Computed values

1. ordered AuBr0.75Cl0.25 [Cmm2]: r2SCAN+D4 magnetic moment 0.0 μB per atom